Computed values

At the transition-state theory on optB88-vdW//r2SCAN+rVV10 level, the reaction HfCp(NMe2)3 → C11H22HfN3* + H* (by C-H scission; HfCp(NMe2)3 = (cyclopentadienyl)tris(dimethylamido)hafnium) at a full inhibitor layer of CF3COOH (bound by CF3COOH → C2O2F3* + ½ H2; 6.3 per nm²), less one molecule per cell, on clean Ru(0001) surface (1.57 nm² supercell, gas pressure 10 Pa) (remark: not checked against measurements; the adsorbed precursor is ionized, so this holds only at about one per cell; with estimated vibrations) shows an activation energy for reaction out of the adsorbed state from the Arrhenius equation at 250 °C of 1.54 eV and a base-10 logarithm of the unimolecular rate constant from the adsorbed state in s⁻¹ at 250 °C of -6.5. At the transition-state theory on optB88-vdW//r2SCAN+rVV10 level, the reaction Mo(cht)(CO)3 → Mo(cht)(CO)2* + CO (Mo(cht)(CO)3 = tricarbonyl(cycloheptatriene)molybdenum) on non-crystalline TiO2 with 4.1 surface OH groups per square nanometer (1.46 nm² supercell, gas pressure 10 Pa) (remark: r2SCAN+rVV10 missed its lab check on sticking probabilities; one patch of a glass that a learned potential made; with estimated vibrations) shows an activation energy for reaction out of the adsorbed state from the Arrhenius equation at 250 °C of 1.64 eV, a base-10 logarithm of the unimolecular rate constant from the adsorbed state in s⁻¹ at 250 °C of -3.1, a common logarithm of the rate coefficient for the reverse process (per second) at 250 °C of 8.5 and a log10 of the reaction probability per surface collision at 250 °C of -11.0. According to transition-state theory on optB88-vdW//r2SCAN+rVV10, the reaction [C6H6N]* + MoO2Cl2 → Cl* + [C6H6N]MoO2Cl at a full inhibitor layer of aniline (bound by aniline + OH* → C6H6N* + H2O; 4.5 per nm²) on non-crystalline Al2O3 with 7.2 surface OH groups per square nanometer (1.11 nm² supercell, gas pressure 10 Pa) (remark: not checked against measurements; from a constrained structure, not a true saddle; one patch of a glass that a learned potential made; the constraint may raise the top; the slab has a lower form; with estimated vibrations) has an activation energy for reaction out of the adsorbed state from the Arrhenius equation at 400 °C of 1.47 eV, a base-10 logarithm of the unimolecular rate constant from the adsorbed state in s⁻¹ at 400 °C of 1.3 and a log10 of the reaction probability per surface collision at 400 °C of -13.3. According to transition-state theory on optB88-vdW//r2SCAN+rVV10, the reaction Hf(MeCp)2Me2 → C14H19Hf* + H* (by C-H scission; Hf(MeCp)2Me2 = dimethylbis(methylcyclopentadienyl)hafnium) at a full inhibitor layer of aniline (bound by aniline → C6H6N* + ½ H2; 2.0 per nm²), less one molecule per cell, on clean W(110) surface (1.48 nm² supercell, gas pressure 10 Pa) (remark: not checked against measurements; an unconfirmed saddle; with estimated vibrations) has an activation energy for reaction out of the adsorbed state from the Arrhenius equation at 250 °C of 0.26 eV, a base-10 logarithm of the unimolecular rate constant from the adsorbed state in s⁻¹ at 250 °C of 10.6, a common logarithm of the rate coefficient for the reverse process (per second) at 250 °C of 1.4 and a log10 of the reaction probability per surface collision at 250 °C of -0.2. According to transition-state theory on optB88-vdW//r2SCAN+rVV10, the reaction Mo(NMe2)4 → C8H23MoN4* + H* (by C-H scission; Mo(NMe2)4 = tetrakis(dimethylamido)molybdenum) at a full inhibitor layer of butanethiol (bound by BuSH → C4H9S* + ½ H2; 5.9 per nm²) on clean Mo(110) surface (1.54 nm² supercell, gas pressure 10 Pa) (remark: not checked against measurements; a structure isn't fully relaxed; from a constrained structure, not a true saddle; its electronic state is in doubt; the inhibitors move aside, over an unknown barrier; with estimated vibrations) has an activation energy for reaction out of the adsorbed state from the Arrhenius equation at 250 °C of 7.04 eV, a base-10 logarithm of the unimolecular rate constant from the adsorbed state in s⁻¹ at 250 °C of -58.4 and a log10 of the reaction probability per surface collision at 250 °C of -71.9. According to transition-state theory on optB88-vdW//r2SCAN+rVV10, the reaction OH* + imidazole → N2C3H3* + H2O on methylated a-SiO2 slab modeling SiOCH, bearing 2.8 Si-CH3 groups and 1.4 OH groups per nm² (1.45 nm² supercell, gas pressure 10 Pa) (remark: r2SCAN+rVV10 missed its lab check on sticking probabilities; one patch of a glass that a learned potential made; the slab may have a lower form) has an activation energy for reaction out of the adsorbed state from the Arrhenius equation at 250 °C of 2.36 eV, a base-10 logarithm of the unimolecular rate constant from the adsorbed state in s⁻¹ at 250 °C of -9.8, a common logarithm of the rate coefficient for the reverse process (per second) at 250 °C of -1.7 and a log10 of the reaction probability per surface collision at 250 °C of -16.7. At the transition-state theory on optB88-vdW//r2SCAN+rVV10 level, the reaction O-H* + HfCl4 → O-HfCl3* + HCl at a full inhibitor layer of acetylacetone (enol) (bound by Hacac + OH* → C5H7O2* + H2O; 3.0 per nm²), less one molecule per cell, on hydroxylated monoclinic ZrO2(-111), with 4.5 bridging OH per nm² (1.33 nm² cell, gas at 10 Pa) (remark: not checked against measurements; a lower path may exist; from a constrained structure, not a true saddle; the reference layer relaxed to a lower form; the top may be a constrained point on the way into the layer; with estimated vibrations) shows an activation energy for reaction out of the adsorbed state from the Arrhenius equation at 250 °C of 0.71 eV, a base-10 logarithm of the unimolecular rate constant from the adsorbed state in s⁻¹ at 250 °C of 6.7 and a log10 of the reaction probability per surface collision at 250 °C of 0.0. According to transition-state theory on r2SCAN+rVV10, the reaction [C4H4N]* + Ru(tmm)(CO)3 → [C4H4N]Ru(tmm)(CO)2* + CO (Ru(tmm)(CO)3 = tricarbonyl(trimethylenemethane)ruthenium) at a full inhibitor layer of pyrrole (bound by pyrrole → C4H4N* + ½ H2; 3.9 per nm²) on bare TiN(100) (1.78 nm² cell, gas at 10 Pa) (remark: not checked against measurements; a higher saddle may lie on the way; from a constrained structure, not a true saddle; with estimated vibrations) has an activation energy for reaction out of the adsorbed state from the Arrhenius equation at 250 °C of 2.60 eV, a log10 of the prefactor of the reaction from the adsorbed state in s⁻¹ at 250 °C of 13.1, a base-10 logarithm of the unimolecular rate constant from the adsorbed state in s⁻¹ at 250 °C of -12.0 and a log10 of the reaction probability per surface collision at 250 °C of -21.2. According to transition-state theory on ωB97M-V//r2SCAN+rVV10, the reaction [C4H9S]* + HfI4 → I* + [C4H9S]HfI3 at a full inhibitor layer of butanethiol (bound by BuSH + OH* → C4H9S* + H2O; 3.3 per nm²) on amorphous HfO2 with 6.7 OH per nm² (1.19 nm² cell, gas at 10 Pa) (remark: not checked against measurements; from a constrained structure, not a true saddle; one patch of a glass that a learned potential made; with estimated vibrations) has an activation energy for reaction out of the adsorbed state from the Arrhenius equation at 250 °C of 0.75 eV, a base-10 logarithm of the unimolecular rate constant from the adsorbed state in s⁻¹ at 250 °C of 5.9 and a log10 of the reaction probability per surface collision at 250 °C of 0.0. At the transition-state theory on optB88-vdW//r2SCAN+rVV10 level, the reaction O-H* + HfCl4 → O-HfCl3* + HCl at a full inhibitor layer of acetylacetone (enol) (bound by Hacac + OH* → C5H7O2* + H2O; 2.8 per nm²) on Cu2O(100) with 5.6 bridging OH per nm² (a model of copper's native oxide) (1.43 nm² cell, gas at 10 Pa) (remark: not checked against measurements; with estimated vibrations) shows an activation energy for reaction out of the adsorbed state from the Arrhenius equation at 250 °C of 1.00 eV, a base-10 logarithm of the unimolecular rate constant from the adsorbed state in s⁻¹ at 250 °C of 2.4, a common logarithm of the rate coefficient for the reverse process (per second) at 250 °C of 11.2 and a log10 of the reaction probability per surface collision at 250 °C of -10.8. According to transition-state theory on optB88-vdW//r2SCAN+rVV10, the reaction O-H* + Ru(acac)2(CO)2 → O-Ru(acac)(CO)2* + Hacac (Ru(acac)2(CO)2 = bis(acetylacetonato)dicarbonylruthenium) on β-Si3N4(0001) with 6.0 OH/nm² and 6.0 NH/nm² (1.50 nm² supercell, gas pressure 10 Pa) (remark: r2SCAN+rVV10 missed its lab check on sticking probabilities; the saddle may be that of another motion; the slab has a lower form) has an activation energy for reaction out of the adsorbed state from the Arrhenius equation at 250 °C of 1.10 eV, a base-10 logarithm of the unimolecular rate constant from the adsorbed state in s⁻¹ at 250 °C of 2.6, a common logarithm of the rate coefficient for the reverse process (per second) at 250 °C of 9.8 and a log10 of the reaction probability per surface collision at 250 °C of -7.8. According to transition-state theory on rev-vdW-DF2//r2SCAN+rVV10, the reaction Hf(NMe2)4 → C8H23HfN4* + H* (by C-H scission; Hf(NMe2)4 = tetrakis(dimethylamido)hafnium) at a full inhibitor layer of butyl(dimethylamino)dimethylsilane (bound by SiMe2(nBu)(NMe2) → SiC8H20N* + ½ H2; 1.3 per nm²), less one molecule per cell, on clean Cu(111) surface (1.48 nm² supercell, gas pressure 10 Pa) (remark: not checked against measurements; with estimated vibrations) has an activation energy for reaction out of the adsorbed state from the Arrhenius equation at 250 °C of 0.83 eV, a base-10 logarithm of the unimolecular rate constant from the adsorbed state in s⁻¹ at 250 °C of 5.1 and a log10 of the reaction probability per surface collision at 250 °C of -7.9. According to transition-state theory on HSE06-D3(BJ)//r2SCAN+rVV10, the reaction O-H* + Hf(MeCp)2Me(OMe) → O-Hf(MeCp)2(OMe)* + CH4 (Hf(MeCp)2Me(OMe) = methoxo(methyl)bis(methylcyclopentadienyl)hafnium) on amorphous Ta2O5 with 4.7 OH per nm² (1.27 nm² cell, gas at 10 Pa) (remark: r2SCAN+rVV10 missed its lab check on sticking probabilities; one patch of a glass that a learned potential made; the adsorbed molecule has a nearly broken bond; the slab has a lower form) has an activation energy for reaction out of the adsorbed state from the Arrhenius equation at 250 °C of 0.59 eV and a base-10 logarithm of the unimolecular rate constant from the adsorbed state in s⁻¹ at 250 °C of 6.8.